Simulation summary

- pristine Co(0001), Cl atom (in Cl3MoO; bonded to Mo, and to 2 Co of the surface) of the adsorbed product of the step MoOCl4 → MoOCl3* + Cl*, adsorbate coverage of 1.19 per nm²: r2SCAN+rVV10 (remark: the product may have lower forms) bond length Cl-Mo 2.59 Å, bond length Cl-Co (to the surface) 2.43 Å, height above the adsorbate-free surface's top heavy atom 2.2 Å
- clean (10-10)-oriented GaN surface, Cl atom (in ClMoO2; bonded to Mo, and to Ga of the surface) of the adsorbed product of the step MoO2Cl2 → MoO2Cl* + Cl*, adsorbate coverage of 1.01 per nm²: r2SCAN+rVV10 (remark: the product may have lower forms) bond length Cl-Mo 2.53 Å, bond length Cl-Ga (to the surface) 2.35 Å, height above the adsorbate-free surface's top heavy atom 2.1 Å
- clean (110)-oriented RuAl surface, Cl atom (bonded to Mo) of intact adsorbed MoCl5, adsorbate coverage of 1.00 per nm²: r2SCAN+rVV10 (remark: at best metastable, as a reacted form is lower) bond length Cl-Mo 2.35 Å, height above the adsorbate-free surface's top heavy atom 4.7 Å
- pristine Mo(110), Cl atom (in Cl3Mo; bonded to Mo, and to 3 Mo of the surface) of the adsorbed product of the step MoCl4* → MoCl3* + Cl* (earlier: MoCl5 dissociates at its bond to Cl), adsorbate coverage of 0.89 per nm²: r2SCAN+rVV10 (remark: the product may have lower forms) bond length Cl-Mo 2.56 Å, shortest bond length Cl-Mo (to the surface) 2.54 Å, longest bond length Cl-Mo (to the surface) 2.82 Å, height above the adsorbate-free surface's top heavy atom 2.2 Å
- α-cristobalite SiO2(101) slab with single (Q3) silanols at a coverage of 4.9 nm⁻², Cl atom (in Cl4HMoO; bonded to Mo; one of 4 alike) of the adsorbed product of the step O-H* + MoOCl4 → O-MoCl4(OH)*, adsorbate coverage of 0.61 per nm²: r2SCAN+rVV10 (remark: the product may have lower forms) bond length Cl-Mo 2.31 Å, height above the adsorbate-free surface's top heavy atom 1.9 Å
- pristine Ru(0001), Cl atom (in Cl4Mo; bonded to Mo, and to Ru of the surface; one of 2 alike) of the adsorbed product of the step MoCl5 → MoCl4* + Cl*, adsorbate coverage of 0.99 per nm²: r2SCAN+rVV10 (remark: the product may have lower forms) bond length Cl-Mo 2.43 Å, bond length Cl-Ru (to the surface) 2.51 Å, height above the adsorbate-free surface's top heavy atom 2.5 Å
- clean (100)-oriented TiN surface, Cl atom (in Cl4Mo; bonded to Mo, and to Ti of the surface; one of 4 alike) of the adsorbed product of the step MoCl5 → MoCl4* + Cl*, adsorbate coverage of 0.86 per nm²: r2SCAN+rVV10 (remark: the product may have lower forms) bond length Cl-Mo 2.44 Å, bond length Cl-Ti (to the surface) 2.46 Å, height above the adsorbate-free surface's top heavy atom 2.5 Å
- fluorine-terminated m-HfO2(001) with a bridging F density of 7.6 nm⁻², Cl atom (bonded to Mo) of intact adsorbed MoO2Cl2, adsorbate coverage of 0.95 per nm²: r2SCAN+rVV10 (remark: one of several forms of this termination; the surface is metastable, as it has a lower form; partly dissociated, with a bond stretched by over 18%) bond length Cl-Mo 2.25 Å, height above the adsorbate-free surface's top heavy atom 3.0 Å
- bare (110)-oriented surface of rutile-structured SnO2, Cl atom (in ClMoO2; bonded to Mo, and to Sn of the surface) of the adsorbed product of the step MoO2Cl2 → MoO2Cl* + Cl*, adsorbate coverage of 0.78 per nm²: r2SCAN+rVV10 (remark: the product may have lower forms) bond length Cl-Mo 2.48 Å, bond length Cl-Sn (to the surface) 2.55 Å, height above the adsorbate-free surface's top heavy atom 1.0 Å
- bare AlN(10-10), Cl atom (bonded to Mo, and to Al of the surface) of intact adsorbed MoO2Cl2, coverage 1.08 per nm²: r2SCAN+rVV10 (remark: partly dissociated, with a bond stretched by over 18%; at best metastable, as a reacted form is lower) bond length Cl-Mo 2.80 Å, bond length Cl-Al (to the surface) 2.18 Å, height above the adsorbate-free surface's top heavy atom 2.2 Å
- Si(100)-2×1 surface saturated with H–Si–Si–NH2 dimers, all oriented the same way within a row, Cl atom (in ClMoO2; bonded to Mo) of the adsorbed product of the step N-H* + MoO2Cl2 → N-MoO2Cl* + HCl, adsorbate coverage of 0.85 per nm²: r2SCAN+rVV10 (remark: the product may have lower forms) bond length Cl-Mo 2.28 Å, height above the adsorbate-free surface's top heavy atom 2.8 Å
- pristine W(110), Cl atom (in Cl3MoO; bonded to Mo, and to W of the surface) of the adsorbed product of the step MoOCl4 → MoOCl3* + Cl*, adsorbate coverage of 0.88 per nm²: r2SCAN+rVV10 (remark: not fully relaxed in its magnetic state; the product may have lower forms) bond length Cl-Mo 2.52 Å, bond length Cl-W (to the surface) 2.53 Å, height above the adsorbate-free surface's top heavy atom 2.6 Å
- clean C54-TiSi2(001), Cl atom (bonded to Mo, and to Ti of the surface; one of 2 alike) of intact adsorbed MoO2Cl2, adsorbate coverage of 0.64 per nm²: r2SCAN+rVV10 (remark: the thin slab distorts; the surface is metastable, as it has a lower form; partly dissociated, with a bond stretched by over 18%; at best metastable, as a reacted form is lower) bond length Cl-Mo 2.68 Å, bond length Cl-Ti (to the surface) 2.68 Å, height above the adsorbate-free surface's top heavy atom 2.3 Å
- pristine Al(111), Cl atom (in Cl4Mo; bonded to Mo; one of 2 alike) of the adsorbed product of the step MoCl5 → MoCl4* + Cl*, adsorbate coverage of 0.91 per nm²: r2SCAN+rVV10 (remark: the product may have lower forms) bond length Cl-Mo 2.42 Å, height above the adsorbate-free surface's top heavy atom 2.6 Å
- pristine Cu(111), Cl atom (in Cl4Mo; bonded to Mo, and to Cu of the surface; one of 2 alike) of the adsorbed product of the step MoCl5 → MoCl4* + Cl*, adsorbate coverage of 1.14 per nm²: r2SCAN+rVV10 (remark: the product may have lower forms) bond length Cl-Mo 2.43 Å, bond length Cl-Cu (to the surface) 2.36 Å, height above the adsorbate-free surface's top heavy atom 2.4 Å
- pristine bixbyite-type In2O3(111), Cl atom (in ClMoO2; bonded to Mo) of the adsorbed product of the step MoO2Cl2 → MoO2Cl* + Cl*, adsorbate coverage of 0.56 per nm²: r2SCAN+rVV10 (remark: the product may have lower forms) bond length Cl-Mo 2.25 Å, height above the adsorbate-free surface's top heavy atom 3.8 Å
- bare amorphous InGaZnO4 substrate, Cl atom (bonded to Mo, and to Zn of the surface) of intact adsorbed MoO2Cl2, adsorbate coverage of 0.86 per nm²: r2SCAN+rVV10 (remark: one small patch, and a learned potential made the glass; partly dissociated, with a bond stretched by over 18%; at best metastable, as a reacted form is lower) bond length Cl-Mo 2.44 Å, bond length Cl-Zn (to the surface) 2.34 Å, height above the adsorbate-free surface's top heavy atom 0.6 Å